Formula & Symmetry & Case & Method & Remark & Result \\
\hline
SiH3Cl adsorbed on the Si-terminated (10-12) face of NbSi2 after preadsorption of 7.8 CH3O species per nm² & - & surface cell area 1.53 nm² & rev-vdW-DF2 & this method missed its lab check on clean surfaces; the surface itself rearranges; an adsorbed state may be short-lived; it may split as it lands & ΔE_ads (negative for stable adsorption) -0.24 eV \\
amorphous InGaZnO4 slab bearing 6.9 OH per square nanometer of surface & - & band of the O-H stretch of OH bonded to Ga (one mode per cell) at the reacting site before the step O-SiH2(NEt2)* + H2O → O-SiH2(OH)* + HNEt2 (earlier: SiH2(NEt2)2 binds at O-H and loses NEt2 as HNEt2), cell area 1.2 nm² & r2SCAN+rVV10 & such values missed their lab check in r2SCAN+rVV10; one small patch, and a learned potential made the glass & harmonic frequency 3796 1/cm; 0→1 transition wavenumber (Morse oscillator estimate) 3610 1/cm; ω_harm (D in place of H) 2763 1/cm \\
clean Si(001)-2×1 & - & band of the Sn-H stretch of SnH bonded to three Si (one mode per cell) at the reacting site after the step AsH3(g) → AsH2* + H* (at the two atoms of one dimer (bare Si and bare Sn)), 2.4 nm² cell & rev-vdW-DF2 & not checked against measurements; the product may have lower forms & IR intensity per cell with the field normal to the surface 32 km/mol \\
monoclinic ZrO2 & P21/c & Cl on O's site next to a vacancy of O, charge -1, on the O site with 3 Zr at 2.05 to 2.16 Å, atom: Zr with 5 O at 2.13 to 2.34 Å and 1 Cl at 2.43 Å, 2.1 Å from the defect & r2SCAN ΔSCF & such values missed their lab check, which had only other elements; less sure, as charge may have moved towards the hole & change in zirconium 3d binding energy from its perfect-crystal value -2.85 eV; core-hole screening component of the zirconium 3d XPS chemical shift vs. the defect-free crystal -1.32 eV \\
rhombohedral BaTiO3 & - & Au at the Ti position & r²SCAN & - & Bader charge of the Au atom in charge state +1 1.67 e; Bader charge of the Au atom in charge state 0 1.44 e; Bader charge of the Au atom in charge state -2 0.95 e; Bader charge of the Au atom in charge state -3 0.60 e \\
elementary step N2H4* ⟶ NH2NH* + H* on an Ir(111) surface precovered with hexafluoroacetylacetonate at 1.9 nm⁻² & - & 1.61 nm² cell, hfac: hexafluoroacetylacetonate & harmonic transition-state theory on r2SCAN+rVV10//rev-vdW-DF2 & the same calculation in rev-vdW-DF2 missed its lab check on clean surfaces' barriers; the barrier may be too high, as the path starts above the reactants' lowest state; any barrier to entering the layer is left out & base-10 logarithm of the reaction probability per incident gas molecule at 300 °C, if not blocked by the layer 0.0 \\
amorphous SiO2 slab bearing 4.1 OH per square nanometer of surface & - & band of the O-H stretch of hydrogen-bonded OH bonded to Mo and Si (one mode per cell) at the reacting site before the step O-H* + O-MoOCl3* → (O)2MoOCl2* + HCl (earlier: MoOCl4 binds at O-H and loses Cl as HCl), cell area 1.5 nm² & r2SCAN+rVV10 & one small patch, and a learned potential made the glass & average length of the stretching bonds 0.978 angstrom; k∥ (Cartesian, interatomic, along the bond) 41.4 eV/Å²; length of the H···O hydrogen bond 1.85 angstrom \\
SiO2/Si(001) & - & Si dangling bond (backed by three Si, a centre of the Pb family) near the interface, 0.9 Å into the Si from interface 1, total charge 0, reaction: Si-F + H2O → Si-OH + HF & HSE06 + transition-state theory with a kT/h prefactor & one path at one site in one model; the reactants have a lower arrangement; not checked against measurements & log10(k_forward [s⁻¹]), ZPE included, at 125 °C 3.3; log10(k_forward [s⁻¹]), ZPE included, at 400 °C 7.5 \\
(110) surface of tungsten with a 2×1 superstructure of oxygen in threefold hollows at half-monolayer coverage & - & surface W atom (bonded to O and 10 W, and to O of the adsorbate; 1.2 Å below the adsorbate-free surface's top heavy atom) beside the adsorbed product of the step MeOH → OMe* + H* (MeOH dissociates at a bond to H), 0.88 nm⁻² coverage & r2SCAN on r2SCAN+rVV10 geometries & the product may have lower forms & Bader charge on W in the ground state 0.65 e; QTAIM charge of W in the presence of the core hole, including the hole's charge 0.10 e \\
Rh interstitial in a-MgAl2O4 & - & +3 charge state, Fermi level at the middle of the gap, averaged over supercells using the most stable site in each & PBEsol on r2SCAN geometries & not checked against measurements; a learned potential made the glass & heat of solution relative to bulk Rh 4.75 eV; solution energy relative to a free Rh atom -1.93 eV \\
NbP & No. 109 & freestanding 0.66 nm thick membrane with (112) surface orientation, made, 6 atomic layers thick, inequivalent surfaces, Nb-terminated top covered by an ordered hydrogen overlayer at 3.4 atoms nm⁻² & RPBE on rescaled r2SCAN geometries & not checked against measurements & [E(slab + n H) − E(slab) − (n/2) E(H2)]/n without ZPE -0.76 eV \\
ordered Hf0.5Zr0.5O2 & No. 7 & Sc at the Hf position next to La at the Hf position, polar orthorhombic phase, Hf and Zr in alternate (001) planes, charge -1, spin 1/2, about C1 symmetry, nucleus: Sc with 7 O at 2.06 to 2.31 Å, part of the defect, 2.1 Å from the atom with the most spin & DD-PBE0 on HSE06 geometries & transition-metal guests' couplings missed their lab check; this charge is never the stable one & isotropic ⁴⁵Sc hyperfine coupling constant A_iso -17.2 MHz; ⁴⁵Sc dipolar hyperfine coupling constant T (A∥ = a_iso + 2T) 1.07 MHz \\
aqueous cleavage of the Si-O bond of Si-OH at a corner of the cage Si4O6, whose other corners bear H (a cluster model of SiO2) by water & - & 3 additional explicit water molecules, pure water, associative mechanism & PBE0-D3(BJ)/SMD//B3LYP-D4 & this method missed its lab check & ΔG of the reactant complex vs. separated reactants (25 °C) 8.0 kJ/mol; free energy of the Si–O bond-forming transition state TS1 relative to the isolated reactants at 25 °C 41.4 kJ/mol; free energy of intermediate 1 (adduct) at 25 °C with respect to the separated reactants 24.9 kJ/mol; Gibbs free energy of the second intermediate (adduct) relative to the separated reactants at 25 °C 42.8 kJ/mol; relative free energy ΔG of the adduct INT3 at 25 °C with the separated reactants as reference 25.7 kJ/mol; Gibbs free energy change at 25 °C on going from the separated reactants to transition state 4 (breaking of the Si-O bond) 35.5 kJ/mol \\
gaseous LaH(NEtMe)2 & - & name: bis(ethylmethylamido)hydridolanthanum & binary-encounter-Bethe (BEB) theory on Hartree-Fock orbitals with an ωB97M-V threshold & not checked against measurements & maximum total EI cross section 27.0 Å²; electron kinetic energy at the ionisation cross-section peak (E_peak) 72 eV \\
the reaction CH3C* → CH3* + C* on Co/Si-terminated CoSi2(110) & - & - & harmonic transition-state theory on optB88-vdW//rev-vdW-DF2 & the same calculation in rev-vdW-DF2 missed its lab check on barriers & log10 k_fwd (s⁻¹) at 200 °C -7.5; log10 k_fwd (s⁻¹) at 300 °C -3.9; log10 k_fwd (s⁻¹) at 400 °C -1.4; base-10 logarithm of the per-site reverse rate constant in s⁻¹ at 300 °C and unit coverages 2.3 \\
the reaction Si2Cl6* → 2 SiCl3* on Si-terminated Mo3Si(110) precovered with 5.9 Br per nm² & - & 1.35 nm² cell & harmonic transition-state theory on r2SCAN+rVV10//rev-vdW-DF2 & the same calculation in rev-vdW-DF2 missed its lab check on clean surfaces' barriers; the layer rearranges into a higher form than its reference, and a lower one may exist; a lower path may have been missed; may be too fast, as any rise to the separated fragments isn't counted; further bonds break past the saddle & log10 k_fwd (s⁻¹) at 200 °C -15.4; log10 k_fwd (s⁻¹) at 300 °C -10.6; log10 k_fwd (s⁻¹) at 400 °C -7.2; base-10 logarithm of the reaction probability per incident gas molecule at 300 °C, if not blocked by the layer -24.0 \\
protonolysis reaction Ga(CH3)I2(g) + HI(g) → GaI3(g) + CH4(g) & - & - & ωB97X-D3(BJ) & - & S(TS) − S(separated reactants) at 298 K and 1 bar on the singlet spin surface -153.6 J/(mol K); zero-point vibrational energy contribution to the enthalpy of activation from separated reactants along the singlet path -0.7 kJ/mol \\
non-crystalline In-Ga oxide of metal composition In:Ga = 1:5 & - & O atom (bonded to 1 In and 2 Ga; 2.56 Å from the defect) at an O vacancy (charge 0; the missing O was bonded to 2 In and 2 Ga; nearest metals Ga at 1.0 Å, Ga at 2.2 Å, In at 2.2 Å, In at 2.8 Å and Ga at 3.2 Å) & r²SCAN & such values missed their lab check; a learned potential made the glass & ¹⁷O NMR quadrupolar coupling parameter C_Q 5.50 MHz; asymmetry ηQ of the quadrupole coupling tensor 0.47 \\
Ni & - & Ni-vacancy-assisted migration of Ni-site Mo, path: the lowest for long-range travel & RPBE & a rival form or path lies close; this method missed its lab check & activation volume for migration (positive when the barrier increases with pressure) -0.4 Å^3; rate of change of the diffusion barrier with equibiaxial tensile strain in the (111) plane, lowest value over orientations -14 meV/%; biaxial strain sensitivity of the activation energy for migration, (111) plane, tension positive, signed maximum over orientations 27 meV/%; minimum strain derivative of the migration barrier over orientations, uniaxial stress along [100] (tensile strain positive) -69 meV/%; maximum strain derivative of the migration barrier over orientations, uniaxial stress along [100] (tensile strain positive) 37 meV/% \\
Pca2₁ ZrO2 with La on 12.5% and Mo on 6.25% of the cation sites & - & zero pressure, one Zr26La4Mo2O64 SQS & r2SCAN+rVV10 & - & average Born effective charge of La 4.38 e; average Born effective charge of Zr 5.41 e; average Born effective charge of Mo 6.13 e; average Born effective charge of O -2.66 e \\
Sn interstitial in a-W64B20N16 & - & largest interstitial voids as initial sites, relaxed, arithmetic mean over sites & RPBE on r2SCAN geometries & the same calculation in r2SCAN missed its lab check; a learned potential made the glass; an estimate, as the glass settled further at some sites; a lower path may be missing; other atoms move most in some hops; single hops understate the barrier to diffusion & insertion energy at the transition state of the easiest hop, with respect to bulk Sn 5.04 eV \\
HfO2 & No. 29 & Sr at the Hf position next to Sr at the Hf position, charge 0, spin 1, about C1 symmetry, nucleus: Sr with 8 O at 2.32 to 3.02 Å, part of the defect, 2.32 Å from the atom with the most spin & DD-PBE0 on HSE06 geometries & the electron may be partly the host's own & ⁸⁷Sr QCC (eQV_zz/h) 46.4 MHz; site spin magnetisation (Voronoi-cell integration) 0.029 electrons \\
Ta-decorated Σ13 [001](320) symmetrical tilt boundary in fcc copper & - & replacing Cu, 4.34 solute atoms per nm² & PBEsol + Landauer transport & the same calculation in r2SCAN missed its lab check on pure metals' clean boundaries; may not be converged & ΔγGB (specific resistance change from the clean GB) 0.755 fΩ m²; RA 0.871 fΩ m²; mean reflection coefficient for electrons 50.4 %; Landauer conductance per unit cross-sectional area 0.5790 ×10¹⁵ S/m² \\
a single F adatom on monolayer MoSe2 & - & - & transition-state theory on r2SCAN+rVV10 & this method missed its lab check on barriers; the program warned about an electronic state & site-to-site jump frequency per path along the easiest direction at 25 °C 6.3e+06 s⁻¹; site-to-site jump frequency per path along the easiest direction at 100 °C 1e+08 s⁻¹; site-to-site jump frequency per path along the easiest direction at 250 °C 2.6e+09 s⁻¹; site-to-site jump frequency per path along the easiest direction at 400 °C 1.6e+10 s⁻¹ \\
wurtzite AlN alloyed with Ca and Ge at 4.17% and 4.17% of the cation sites, respectively & - & zero stress, one Al44Ca2Ge2N48 SQS supercell, coherent switching path through the planar layered-hexagonal structure & r²SCAN & not checked against measurements & energy barrier for polarization reversal 255.7 meV per formula unit; relative energy of the reversed state (initial state = 0, dopants not redistributed) 2.9 meV per formula unit; half of the polarisation reversal 2P_s along the c-axis 132.7 μC/cm2 \\
clean Ru(0001) & - & surface Ru atom (bonded to 9 Ru, and to 2 C and Ni of the adsorbate; 0.1 Å above the adsorbate-free surface's top heavy atom) beside intact adsorbed NiCp2, 0.99 nm⁻² coverage & RPBE ΔSCF on r2SCAN+rVV10 geometries & its lab check passed, but had no case like this; partly dissociated, with a bond stretched by over 18% & EB(Ru 3d5/2) (EF = 0, calibrated to one experimental line) 279.80 eV; Ru 3d5/2 CLS relative to the substrate component -0.20 eV \\
wurtzite GaN alloyed with Zn and Ge at 4.17% and 4.17% of the cation sites, respectively & - & zero stress, one Ga44Zn2Ge2N48 SQS supercell, coherent switching path through the planar layered-hexagonal structure & r2SCAN+rVV10 & - & average anion displacement relative to the cations 1.277 angstrom; effective charge of an anion over its travel -2.97 e \\
β-Ga2O3 & No. 12 & Au at the Ga position, charge +1, spin 1/2, on the Ga site with 6 O at a mean 2.00 Å, about C1 symmetry, nucleus: O with 2 Ga at 1.87 to 2.00 Å and 1 Au at 2.00 Å, 2.0 Å from the atom with the most spin & r2SCAN on HSE06 geometries & the sign means little, as η is near 1 & quadrupolar coupling constant χ of oxygen-17 8.18 MHz \\
H3PO4 + Sn(OH)3(OSiF3) → SiF3(OP(O)(OH)2) + Sn(OH)4 in water & - & in pure water, 1 M undissociated molecules, continuum solvation only & r2SCAN-D4/SMD//B3LYP-D4 & checked against only a few measurements & G(products) − G(reactants) at 25 °C 23.7 kJ/mol \\
wurtzite GaN & P63mc & Fe on Ga's site next to Zn on Ga's site, in its lowest form at each charge & DD-r2SCAN & not checked against measurements & minimum principal component of the elastic dipole tensor for q = 0 (positive = expansive) -1.2 eV; median of the three elastic dipole tensor eigenvalues for the defect with charge 0 (positive when the crystal tends to expand) 4.3 eV; highest principal component of the elastic dipole tensor, P_max (charge state 0, positive for expansion of the host) 4.8 eV \\
Rh & No. 225 & [1-12] step on the (110) surface, no reconstruction, monolayer-high, from the (11 9 -1) vicinal surface with 10.9 Å wide terraces & LDA on rescaled PBEsol geometries & rough, as it depends on the slab's thickness; such dipoles came out smaller than the few measured ones & step dipole per period along the edge (positive values lower the work function) -0.006 D \\
theta-Al2O3 (001) slab model (space group C2/m, 6 cation layers, no substrate) & - & F-substituted ending, 2 times 2 F in place of one O, per face per 34 Å² cell, 2×1, hkl relative to a 11.8 Å × 2.9 Å × 5.6 Å cell & r2SCAN on r2SCAN+rVV10 geometries & not checked against measurements & total-energy change per oxygen atom of the bare film replaced by 2 F, with uptake of HF and release of H2O (exothermic if negative) -3.050 eV \\